Q: What does r2SCAN meta-GGA give for cubic Zr$_6$Hf$_2$ON (Fm-3m)?
A: The transverse speed of sound in a polycrystal is 3.022 km/s and the elastic Debye temperature is 376.8 K.

Q: What does SevenNet-l3i5 (machine-learned potential) give for monoclinic PdNiPt$_2$Zr$_4$ (Pm)?
A: The transverse speed of sound in a polycrystal is 1.587 km/s and the elastic Debye temperature is 201.5 K.

Task: estimate the rigid-ion Morse (force field) result for orthorhombic ordered Sr$_2$Si$_{0.5}$Ge$_{0.5}$O$_4$ (F222).
Answer: transverse speed of sound in a polycrystal 2.469 km/s and elastic Debye temperature 326.1 K

Q: What does DFT (PBEsol) give for monoclinic Pb$_6$S$_2$TeSe$_3$ (Cm)?
A: The transverse speed of sound in a polycrystal is 1.906 km/s and the elastic Debye temperature is 207.2 K.

Q: What does PET-OMat-S (machine-learned potential) give for monoclinic ScLuLi$_4$K$_2$Sb$_4$ (C2/m)?
A: The transverse speed of sound in a polycrystal is 2.087 km/s and the elastic Debye temperature is 230.2 K.

Task: estimate the PET-MAD-S 1.6 (machine-learned potential) result for Ba2Sc2Au2Te3Se3 (Pm).
Answer: transverse speed of sound in a polycrystal 1.824 km/s and elastic Debye temperature 196.7 K

Task: estimate the MACE-MPA-0 (machine-learned potential) result for CoNi3Ag2Al6 (I4mm).
Answer: transverse speed of sound in a polycrystal 2.813 km/s and elastic Debye temperature 395.9 K

Q: What does DFT (PBEsol) give for SSeSr3Te (P2/m)?
A: The transverse speed of sound in a polycrystal is 2.467 km/s and the elastic Debye temperature is 259.9 K.

Q: What does MACE-MPA-0 (machine-learned potential) give for orthorhombic AuAg$_2$Pt$_3$Mg$_6$Ba$_3$ (Fmm2)?
A: The transverse speed of sound in a polycrystal is 1.683 km/s and the elastic Debye temperature is 191.6 K.

Q: What does DFT (PBEsol) give for orthorhombic AgLaSrSTe$_2$ (Cmcm)?
A: The transverse speed of sound in a polycrystal is 2.087 km/s and the elastic Debye temperature is 226.9 K.

Task: estimate the DFT (PBEsol) result for monoclinic ordered Ba$_{0.5}$Sr$_{0.5}$Ge$_2$Sb$_2$ (P2/m).
Answer: transverse speed of sound in a polycrystal 2.176 km/s and elastic Debye temperature 235.8 K

Task: estimate the HSE06 hybrid DFT result for monoclinic GaSiGe$_2$C$_3$N (Pm).
Answer: transverse speed of sound in a polycrystal 5.430 km/s and elastic Debye temperature 793.9 K

Task: estimate the MACE-MPA-0 (machine-learned potential) result for monoclinic BiIn$_2$Ba$_3$Sb$_3$ (Cm).
Answer: transverse speed of sound in a polycrystal 1.393 km/s and elastic Debye temperature 138.2 K

Q: What does DFT (PBEsol) give for CaLaIrCu (Amm2)?
A: The transverse speed of sound in a polycrystal is 1.913 km/s and the elastic Debye temperature is 224.9 K.

Q: What does PET-MAD-S 1.6 (machine-learned potential) give for monoclinic MoNbTi$_4$Si$_2$ (Pm)?
A: The transverse speed of sound in a polycrystal is 3.570 km/s and the elastic Debye temperature is 476.9 K.

Task: estimate the DFT (PBEsol) result for Ca4MgTe5 (Immm).
Answer: transverse speed of sound in a polycrystal 2.378 km/s and elastic Debye temperature 252.3 K

Task: estimate the SevenNet-l3i5 (machine-learned potential) result for orthorhombic Mg$_6$Ba$_2$SiGe$_2$ (Amm2).
Answer: transverse speed of sound in a polycrystal 2.295 km/s and elastic Debye temperature 254.6 K

Q: What does GAM give for monoclinic ordered Cd$_{0.25}$Hg$_{0.25}$Zn$_{0.5}$Te$_{0.75}$Se$_{0.25}$ (Pm)?
A: The transverse speed of sound in a polycrystal is 1.653 km/s and the elastic Debye temperature is 170.6 K.

Q: What does MACE-MPA-0 (machine-learned potential) give for monoclinic Ag$_2$CuO (C2/m)?
A: The transverse speed of sound in a polycrystal is 1.763 km/s and the elastic Debye temperature is 244.7 K.

Q: What does MACE-MPA-0 (machine-learned potential) give for monoclinic IrKTeSe (C2/m)?
A: The transverse speed of sound in a polycrystal is 1.806 km/s and the elastic Debye temperature is 202.6 K.

Q: What does EAM (force field) give for monoclinic Ni$_6$Au$_5$PdCo$_2$ (C2)?
A: The transverse speed of sound in a polycrystal is 1.597 km/s and the elastic Debye temperature is 225.7 K.

Q: What does PET-MAD-S 1.6 (machine-learned potential) give for ZrScPd16 (C2/m)?
A: The transverse speed of sound in a polycrystal is 2.175 km/s and the elastic Debye temperature is 292.4 K.

Task: estimate the SevenNet-l3i5 (machine-learned potential) result for monoclinic Ir$_3$CoCr$_4$C$_2$ (Cm).
Answer: transverse speed of sound in a polycrystal 2.936 km/s and elastic Debye temperature 436.9 K

Q: What does SevenNet-l3i5+D3(BJ) (machine-learned potential) give for monoclinic Zn$_5$MgSTe$_2$Se$_3$ (Pm)?
A: The transverse speed of sound in a polycrystal is 1.847 km/s and the elastic Debye temperature is 213.4 K.

Task: estimate the PET-OMat-S (machine-learned potential) result for Fe8Pt6CoPd (P-1).
Answer: transverse speed of sound in a polycrystal 2.325 km/s and elastic Debye temperature 324.2 K

Task: estimate the DFT (PBEsol) result for Ba2HfZrF12 (C222).
Answer: transverse speed of sound in a polycrystal 2.233 km/s and elastic Debye temperature 305.1 K

Task: estimate the PET-OMat-S (machine-learned potential) result for triclinic GaIr$_2$Ni$_4$Fe$_5$ (P1).
Answer: transverse speed of sound in a polycrystal 2.549 km/s and elastic Debye temperature 369.4 K

Task: estimate the PET-OMat-S (machine-learned potential) result for Ni10Au2InCo3 (Pmmm).
Answer: transverse speed of sound in a polycrystal 2.548 km/s and elastic Debye temperature 367.7 K

Q: What does EAM (force field) give for monoclinic AuCu$_3$Ag$_{10}$ (Pm)?
A: The transverse speed of sound in a polycrystal is 1.742 km/s and the elastic Debye temperature is 231.4 K.

Task: estimate the PET-OMat-S (machine-learned potential) result for trigonal Ni$_2$Cu$_2$ScLa (P-3m1).
Answer: transverse speed of sound in a polycrystal 1.654 km/s and elastic Debye temperature 214.7 K

Task: estimate the PET-MAD-S 1.6 (machine-learned potential) result for triclinic Pb$_2$Ag$_3$CuTe$_6$ (P1).
Answer: transverse speed of sound in a polycrystal 1.085 km/s and elastic Debye temperature 113.7 K

Task: estimate the Stillinger-Weber (force field) result for monoclinic Zn$_3$Cd$_3$S$_2$Te$_3$Se (Pm).
Answer: transverse speed of sound in a polycrystal 2.261 km/s and elastic Debye temperature 251.2 K